Calculated properties

crystal, symmetry, system, functional, remark, result
B2 Mo0.5W0.5, -, -, DFT-PBEsol, -, average DOS within approximately ±0.4 eV of the Fermi level 0.538 states/eV per atom
NbW3Si8, P4/mmm, "neutral Si vacancy (site 4 of 4), 48 atoms/cell", hybrid DFT (HSE06), -, average DOS within approximately ±0.4 eV of the Fermi level 0.241 states/eV per atom
MoRu2Ni, P4/mmm, "Au incorporated on the Ru sublattice, 1 in every 16 substituted", DFT (r2SCAN), -, average DOS within approximately ±0.4 eV of the Fermi level 0.781 states/eV per atom
MnB, I41/amd, "Ti incorporated on the Mn sublattice, 1 in every 16 substituted", hybrid DFT (HSE06), -, average DOS within approximately ±0.4 eV of the Fermi level 0.274 states/eV per atom; spin polarization near the Fermi level -9.41 %; total magnetic moment per cell 38.8 Bohr magnetons; maximum spin magnetic moment on a single atom 2.990 Bohr magnetons
Ta2W4Mo, R-3m, "neutral W vacancy (next to 3 Mo, 4 Ta and 7 W), 28 atoms/cell", r2SCAN+SOC, -, average DOS within approximately ±0.4 eV of the Fermi level 0.510 states/eV per atom
NaCl-type YbAs, -, "La incorporated on the Yb sublattice, 1 in every 16 substituted", DFT (r2SCAN), doubtful, average DOS within approximately ±0.4 eV of the Fermi level 4.885 states/eV per atom
Ca4Ir, Pm-3m, "Co incorporated on the Ir sublattice, 1 in every 8 substituted", DFT-PBEsol, -, average DOS within approximately ±0.4 eV of the Fermi level 0.700 states/eV per atom
CaPt4Au8, C2/m, -, DFT (r2SCAN), -, average DOS within approximately ±0.4 eV of the Fermi level 0.434 states/eV per atom
D019 WCo3, -, -, PBEsol+SOC, -, average DOS within approximately ±0.4 eV of the Fermi level 0.884 states/eV per atom; maximum spin magnetic moment on a single atom 0.347 Bohr magnetons; largest magnitude of the atomic orbital moment μL 0.013 Bohr magnetons
Ti2VN3, P21/m, -, DFT (r2SCAN), -, average DOS within approximately ±0.4 eV of the Fermi level 0.491 states/eV per atom
NbVRu2, P4/mmm, -, DFT (r2SCAN), -, average DOS within approximately ±0.4 eV of the Fermi level 0.809 states/eV per atom
PdV2S2Se4, C2/m, "neutral vanadium vacancy, 27 atoms/cell", SCAN+rVV10, -, average DOS within approximately ±0.4 eV of the Fermi level 0.269 states/eV per atom
Ti5Ge3, P63/mcm, "Ir incorporated on the Ge sublattice, 1 in every 12 substituted", HSEsol, -, average DOS within approximately ±0.4 eV of the Fermi level 0.467 states/eV per atom
Zr2Ti3Ir, R-3m, "Hf incorporated on the Zr sublattice, 1 in every 8 substituted", SG4, -, average DOS within approximately ±0.4 eV of the Fermi level 1.149 states/eV per atom
Mn5Al8, R3m, "As substituting for Al (next to 9 Al and 3 Mn), 1 in 16", DFT-PBEsol, -, average DOS within approximately ±0.4 eV of the Fermi level 0.665 states/eV per atom; spin polarization near the Fermi level -12.09 %; total magnetic moment per cell 1.956 Bohr magnetons; maximum spin magnetic moment on a single atom 0.984 Bohr magnetons
TaMoS2Se2, Pmc21, "neutral Ta antisite on the Mo site, 24 atoms/cell", rVV10, -, average DOS within approximately ±0.4 eV of the Fermi level 0.565 states/eV per atom
TaW4Mo, P21/m, "Zr incorporated on the Ta sublattice, 1 in every 4 substituted", r2SCAN-L, -, average DOS within approximately ±0.4 eV of the Fermi level 0.433 states/eV per atom
V2PdAu5, I4/mmm, -, DFT (r2SCAN), -, average DOS within approximately ±0.4 eV of the Fermi level 0.749 states/eV per atom; spin polarization near the Fermi level 64.51 %; maximum spin magnetic moment on a single atom 2.708 Bohr magnetons
Mg3AlB8, P6/mmm, "neutral Al vacancy, 48 atoms/cell", mBEEF, -, average DOS within approximately ±0.4 eV of the Fermi level 0.196 states/eV per atom
Ca5InGa2, Fmmm, "neutral Ca self-interstitial, 32 atoms/cell", DFT-PBEsol, -, average DOS within approximately ±0.4 eV of the Fermi level 0.755 states/eV per atom
Ba3Ag2, R-3, "Li incorporated on the Ag sublattice, 1 in every 12 substituted", HISS, -, average DOS within approximately ±0.4 eV of the Fermi level 0.863 states/eV per atom
Ti5Si2Bi, Fmmm, "Pb incorporated on the Si sublattice, 1 in every 8 substituted", DFT-PBEsol, -, average DOS within approximately ±0.4 eV of the Fermi level 0.998 states/eV per atom
Au3AgSn3, R-3, -, SCAN+rVV10, -, average DOS within approximately ±0.4 eV of the Fermi level 0.338 states/eV per atom
AgCu4Bi, F-43m, -, rev-vdW-DF2, doubtful, average DOS within approximately ±0.4 eV of the Fermi level 0.249 states/eV per atom
TiCr2, Fd-3m, "Sn incorporated on the Ti sublattice, 1 in every 8 substituted", mBEEF, -, average DOS within approximately ±0.4 eV of the Fermi level 0.678 states/eV per atom
Ti2CuH2, I4/mmm, -, optPBE-vdW, -, average DOS within approximately ±0.4 eV of the Fermi level 0.766 states/eV per atom
MnGa, R-3m, "Pb incorporated on the Ga sublattice (site 2 of 3), 1 in every 13 substituted", hybrid DFT (HSE06), -, average DOS within approximately ±0.4 eV of the Fermi level 0.423 states/eV per atom; spin polarization near the Fermi level -39.49 %; maximum spin magnetic moment on a single atom 3.861 Bohr magnetons
GeSi4C2, Cm, "Al incorporated on the Si sublattice (site 5 of 8), 1 in every 24 substituted", r2SCAN+SOC, -, average DOS within approximately ±0.4 eV of the Fermi level 0.175 states/eV per atom
YScIn6, P4/mmm, -, DFT-PBEsol, -, average DOS within approximately ±0.4 eV of the Fermi level 0.425 states/eV per atom
Nb4W2Mo3, P-3m1, "Hf incorporated on the Nb sublattice (14-fold site), 1 in every 16 substituted", BLYP, "doubtful: the average over energy may be far from the value at the Fermi level itself, and can even change the other way", average DOS within approximately ±0.4 eV of the Fermi level 0.605 states/eV per atom
Hf3CoGa3, C2/m, -, hybrid DFT (HSE06), -, average DOS within approximately ±0.4 eV of the Fermi level 0.472 states/eV per atom
Au3Ag, I4/mmm, -, hybrid DFT (HSE06), -, average DOS within approximately ±0.4 eV of the Fermi level 0.229 states/eV per atom